Simulation summary

- the gas-phase reaction PH2(OH) → PH2 + OH: CCSD(T)//PBE0-D3(BJ) (remark: not checked against measurements) bond-breaking enthalpy at 298 K 367.4 kJ mol⁻¹
- gas-phase reaction TaHF4 → TaHF3 + F: PBE0-D3(BJ) bond-breaking enthalpy at 298 K 572.3 kJ mol⁻¹, reaction entropy change at 298 K, 1 bar 152 J/(mol K)
- gas-phase reaction AlCl2(hfac) → AlCl2 + hfac, hfac: hexafluoroacetylacetonato: ωB97M(2)//PBE0-D3(BJ) (remark: not checked against measurements) bond-breaking enthalpy at 298 K 573.4 kJ mol⁻¹
- gas-phase reaction MoF5(hmds) → MoF5 + hmds, hmds: bis(trimethylsilyl)amido: CCSD(T)//PBE0-D3(BJ) (remark: not checked against measurements) bond-breaking enthalpy at 298 K 261.9 kJ mol⁻¹
- gas-phase reaction ReO3Br → ReO3 + Br: ωB97M(2)//PBE0-D3(BJ) bond-breaking enthalpy at 298 K 353.2 kJ mol⁻¹
- gas-phase reaction Cr(CO)5(CNMe) → Cr(CO)5 + CNMe, CNMe: methyl isocyanide: PBE0-D3(BJ) (remark: this method missed its lab check) bond-breaking enthalpy at 298 K 198.2 kJ mol⁻¹, reaction entropy change at 298 K, 1 bar 160 J/(mol K)
- the gas-phase reaction RuBr4 → RuBr3 + Br: CCSD(T)//PBE0-D3(BJ) (remark: not checked against measurements; the program warned about an electronic state) bond-breaking enthalpy at 298 K 212.9 kJ mol⁻¹
- gas-phase reaction Mo(CO)5(CNMe) → Mo(CO)4(CNMe) + CO, CNMe: methyl isocyanide: CCSD(T)//PBE0-D3(BJ) bond-breaking enthalpy at 298 K 158.0 kJ mol⁻¹
- gas-phase reaction GeMe3(hmds) → GeMe3 + hmds, hmds: bis(trimethylsilyl)amido: PBE0-D3(BJ) (remark: not checked against measurements) bond-breaking enthalpy at 298 K 366.2 kJ mol⁻¹, reaction entropy change at 298 K, 1 bar 226 J/(mol K)
- the gas-phase reaction Ta(NEt)(OEt)3 → Ta(NEt)(OEt)2 + OEt: CCSD(T)//PBE0-D3(BJ) (remark: not checked against measurements) bond-breaking enthalpy at 298 K 479.8 kJ mol⁻¹
- gas-phase reaction WOF4(PMe3) → WOF4 + PMe3: ωB97M-V//PBE0-D3(BJ) (remark: this method missed its lab check) bond-breaking enthalpy at 298 K 91.1 kJ mol⁻¹, ΔG_r at 298 K and 1 bar 49 kJ mol⁻¹, ΔG_r at 500 K and 1 bar 18 kJ mol⁻¹, ΔG_r at 700 K and 1 bar -12 kJ mol⁻¹
- gas-phase reaction Ir(acnac)3 → Ir(acnac)2 + acnac, acnac: 4-methylamino-3-penten-2-onato: r2SCAN-D4//PBE0-D3(BJ) (remark: not checked against measurements) bond-breaking enthalpy at 298 K 304.5 kJ mol⁻¹
- gas-phase reaction NiCl2(NH3) → NiCl2 + NH3: PBE0-D3(BJ) (remark: this method missed its lab check) bond-breaking enthalpy at 298 K 117.9 kJ mol⁻¹, reaction entropy change at 298 K, 1 bar 120 J/(mol K)
- the gas-phase reaction Zn(acac)2(NH2Me) → Zn(acac)2 + MeNH2, acac: acetylacetonato: PBE0-D3(BJ) (remark: not checked against measurements) bond-breaking enthalpy at 298 K 43.1 kJ mol⁻¹, reaction entropy change at 298 K, 1 bar 137 J/(mol K)
- gas-phase reaction HfCl3(OtBu) → HfCl2(OtBu) + Cl: CCSD(T)//PBE0-D3(BJ) (remark: not checked against measurements) bond-breaking enthalpy at 298 K 510.1 kJ mol⁻¹
- gas-phase reaction Ni(CO)3(NMe3) → Ni(CO)2(NMe3) + CO: CCSD(T)//PBE0-D3(BJ) (remark: the program warned about an electronic state) bond-breaking enthalpy at 298 K 120.6 kJ mol⁻¹